PBEsol ΔSCF on r²SCAN+rVV10 geometries run on hydroxylated monoclinic ZrO₂(001) surface (7.5 bridging OH/nm²), surface O atom (bonded to 2 Zr, and to Hf of the adsorbate; 0.3 Å below the adsorbate-free surface's top heavy atom) beside the adsorbed product of the step O-Hf(NEtMe)3* + H2O → O-Hf(NEtMe)2(OH)* + HNEtMe (earlier: Hf(NEtMe)4 binds at O-H and loses NEtMe as HNEtMe), θ = 0.93 nm⁻² (remark: its lab check passed, but had no case like this; the product may have lower forms) finished: O 1s BE (vs. E_vac of the adsorbate-free surface, one-point calibration to experiment) = 535.17 eV, ΔBE(O 1s) vs. the substrate peak = 0.04 eV
PBEsol ΔSCF on r²SCAN+rVV10 geometries run on adsorbate-free Ru (0001) facet, O atom (bonded to C and Hf, and to Ru of the surface) of intact adsorbed Hf(MeCp)2Me(OMe), θ = 0.63 nm⁻² (remark: its lab check passed, but had no case like this; partly dissociated, with a bond stretched by over 18%; at best metastable, as a reacted form is lower) finished: O 1s binding energy (referenced to the Fermi level, calibrated to one measured line) = 531.86 eV
PBEsol ΔSCF on r²SCAN+rVV10 geometries run on (0001) face of beta-Si₃N₄ bearing 6.0 NH₂ and 6.0 NH species per square nanometre, O atom (in a molecule with no bond to the surface; bonded to H and O; donating an H bond to N; one of 2 alike) of intact adsorbed H2O2, θ = 0.67 nm⁻² (remark: its lab check passed, but had no case like this; less sure, as electrons probably drifted into a level that the hole pulls down) finished: O 1s BE (vs. E_vac of the adsorbate-free surface, one-point calibration to experiment) = 536.70 eV
HSE06 ΔSCF on r²SCAN+rVV10 geometries run on bare, unpassivated (11̄02) surface of the α polymorph of Al₂O₃, surface O atom (bonded to H and 3 Al; donating an H bond to Cl; 0.1 Å above the adsorbate-free surface's top heavy atom) beside reacted HCl (split into Cl (on Al) and H (on O)), θ = 0.82 nm⁻² (remark: its lab check passed, but had no case like this; other products may be lower) finished: O 1s BE (vs. E_vac of the adsorbate-free surface, one-point calibration to experiment) = 537.70 eV, ΔBE(O 1s) vs. the substrate peak = 1.79 eV
HSE06 ΔSCF on r²SCAN+rVV10 geometries run on low-cristobalite SiO₂ (101) facet terminated by single silanols at 4.9/nm², surface O atom (bonded to H and Si, and to Hf of the adsorbate; level with the adsorbate-free surface's top heavy atom) beside the adsorbed product of the step O-HfCl3* + Me2NNH2 → O-HfCl2(NHNMe2)* + HCl (earlier: HfCl4 binds at O-H and loses Cl as HCl), θ = 0.61 nm⁻² (remark: its lab check passed, but had no case like this; the product may have lower forms) finished: O 1s BE (vs. E_vac of the adsorbate-free surface, one-point calibration to experiment) = 539.20 eV, ΔBE(O 1s) vs. the substrate peak = 1.25 eV
r²SCAN ΔSCF on r²SCAN+rVV10 geometries run on Si₀.₅Ge₀.₅(100) with OH and H coadsorbed at the Si and Ge sites, respectively, of every dimer, on alternate sides of the row, surface O atom (bonded to Si, and to Zr of the adsorbate; 0.1 Å above the adsorbate-free surface's top heavy atom) beside reacted ZrCp(NMe2)3 (turned into C11H24N3Zr (with H from the slab, on O)), θ = 0.82 nm⁻² (remark: its lab check passed, but had no case like this; one random arrangement of the alloy; other products may be lower) finished: O 1s BE (vs. E_vac of the adsorbate-free surface, one-point calibration to experiment) = 534.45 eV
PBEsol ΔSCF on r²SCAN+rVV10 geometries run on hydroxylated (1̄11) surface of monoclinic HfO₂ (2.3 terminal OH/nm², 2.3 bridging OH/nm², 2.3 H₂O/nm²), surface O atom (bonded to H and Hf; accepting an H bond from N; level with the adsorbate-free surface's top heavy atom) beside reacted Zr(NMe2)4 (turned into C8H26N4Zr (with H2 from the slab, on O)), θ = 0.76 nm⁻² (remark: its lab check passed, but had no case like this; other products may be lower) finished: O 1s BE (vs. E_vac of the adsorbate-free surface, one-point calibration to experiment) = 535.55 eV, ΔBE(O 1s) vs. the substrate peak = 0.66 eV
HSE06 ΔSCF on r²SCAN+rVV10 geometries run on (010) β-Ga₂O₃ hydroxylated to 5.8 bridging and 5.8 terminal OH/nm², O atom (in CH3O; bonded to C, and to Ga of the surface; accepting an H bond from O) of the adsorbed product of the step OH* + MeOH → OMe* + H2O, θ = 0.73 nm⁻² (remark: its lab check passed, but had no case like this; the product may have lower forms) finished: O 1s BE (vs. E_vac of the adsorbate-free surface, one-point calibration to experiment) = 536.19 eV, ΔBE(O 1s) vs. the substrate peak = 0.44 eV
PBEsol ΔSCF on r²SCAN+rVV10 geometries run on hydroxylated wurtzite ZnO(0001) (5.6 bridging OH/nm²), surface O atom (bonded to Zn, and to Sn of the adsorbate; accepting an H bond from O; 0.5 Å above the adsorbate-free surface's top heavy atom) beside the adsorbed product of the step O-Sn(iPr)(NMe2)2* + H2O → O-Sn(iPr)(NMe2)(OH)* + HNMe2 (earlier: Sn(iPr)(NMe2)3 binds at O-H and loses NMe2 as HNMe2), θ = 0.92 nm⁻² (remark: its lab check passed, but had no case like this; the slab has an unscreened polarization field; the slab's own field lowers the top's lines by roughly 0.2 eV against the substrate's; the product may have lower forms) finished: O 1s BE (vs. E_vac of the adsorbate-free surface, one-point calibration to experiment) = 532.41 eV, ΔBE(O 1s) vs. the substrate peak = -1.12 eV
PBEsol ΔSCF on r²SCAN+rVV10 geometries run on clean GaAs(110), O atom (bonded to H and C) of intact adsorbed HCOOH, θ = 0.74 nm⁻² (remark: its lab check passed, but had no case like this; less sure, as electrons probably drifted into a level that the hole pulls down) finished: O 1s BE (vs. E_vac of the adsorbate-free surface, one-point calibration to experiment) = 538.99 eV
HSE06 ΔSCF on r²SCAN+rVV10 geometries run on clean In₀.₅Ga₀.₅As(110), O atom (bonded to H and O, and to Ga of the surface) of intact adsorbed H2O2, θ = 0.69 nm⁻² (remark: its lab check passed, but had no case like this; the alloy is an ordered stand-in; at best metastable, as a reacted form is lower; less sure, as electrons probably drifted into a level that the hole pulls down) finished: O 1s BE (vs. E_vac of the adsorbate-free surface, one-point calibration to experiment) = 538.87 eV
HSE06 ΔSCF on r²SCAN+rVV10 geometries run on amorphous InGaZnO4 with 6.9 OH per nm², surface O atom (bonded to Zn and Ga, and to Si of the adsorbate; 0.5 Å below the adsorbate-free surface's top heavy atom) beside intact adsorbed SiH2(NHtBu)2, coverage 0.43 per nm² (remark: its lab check passed, but had no case like this; one small patch, and a learned potential made the glass; the surface is metastable, as it has a lower form; a bond of the surface opens) finished: O 1s BE (vs. E_vac of the adsorbate-free surface, one-point calibration to experiment) = 535.39 eV, ΔBE(O 1s) vs. the substrate peak = 0.85 eV
r²SCAN ΔSCF on r²SCAN+rVV10 geometries run on adsorbate-free hexagonal La₂O₃(0001), surface O atom (bonded to 3 La, and to Si of the adsorbate; 0.5 Å above the adsorbate-free surface's top heavy atom) beside reacted Si2H6 (split into SiH3 (on O) and SiH3 (on La)), θ = 0.83 nm⁻² (remark: its lab check passed, but had no case like this; other products may be lower; a little less sure, as it converged slowly) finished: O 1s BE (vs. E_vac of the adsorbate-free surface, one-point calibration to experiment) = 535.45 eV
r²SCAN ΔSCF on r²SCAN+rVV10 geometries run on OH/H-terminated Ge(100)-(2×1) (one of each per dimer, all OH on the same side of the dimer row), surface O atom (bonded to Ge, and to Si of the adsorbate; level with the adsorbate-free surface's top heavy atom) beside the adsorbed product of the step O-H* + Si2Cl6 → O-Si(SiCl3)Cl2* + HCl (SiCl3 = trichlorosilyl), θ = 0.78 nm⁻² (remark: its lab check passed, but had no case like this; the product may have lower forms) finished: O 1s BE (vs. E_vac of the adsorbate-free surface, one-point calibration to experiment) = 536.08 eV
PBEsol ΔSCF on r²SCAN+rVV10 geometries run on Mo(110)-(2×1)-O (θ = 1/2, 3-fold hollow sites), O atom (in C12H10Co2O6; bonded to C; one of 5 alike) of reacted dicobalt hexacarbonyl tert-butylacetylene (rearranged), θ = 0.55 nm⁻² (remark: its lab check passed, but had no case like this; other products may be lower) finished: O 1s binding energy (referenced to the Fermi level, calibrated to one measured line) = 532.46 eV
r²SCAN ΔSCF on r²SCAN+rVV10 geometries run on bare Cu(111), O atom (in Cl2MoO; bonded to Mo) of the adsorbed product of the step MoO2Cl2 → MoOCl2* + O*, coverage 1.14 per nm² (remark: its lab check passed, but had no case like this; not fully relaxed in its magnetic state; the product may have lower forms) finished: O 1s binding energy (referenced to the Fermi level, calibrated to one measured line) = 530.38 eV